the reaction Ir(CH2CHCH2)* + O* → Ir(CH2CHCH)* + OH* on Ir(100) by harmonic transition-state theory on rev-vdW-DF2 (remark: this method missed its lab check on barriers) → 200 °C forward rate constant per site at unit coverages, log10(k/s⁻¹) 6.1, 300 °C forward rate constant per site at unit coverages, log10(k/s⁻¹) 7.3, 400 °C forward rate constant per site at unit coverages, log10(k/s⁻¹) 8.1, lg(k_rev/s⁻¹) at 300 °C, site-normalised, unit coverages 4.9
RhCl3* + H* -> RhCl2* + HCl* on Al/Rh-terminated RhAl(110), H precoverage 11.9 per nm², A = 1.01 nm² by harmonic transition-state theory on RPBE//rev-vdW-DF2 (remark: it may split as it lands; the layer rearranges into a higher form than its reference, and a lower one may exist; may be too fast, as any rise to the separated fragments isn't counted) → 200 °C forward rate constant per site at unit coverages, log10(k/s⁻¹) -2.5, 300 °C forward rate constant per site at unit coverages, log10(k/s⁻¹) 0.3, 400 °C forward rate constant per site at unit coverages, log10(k/s⁻¹) 2.3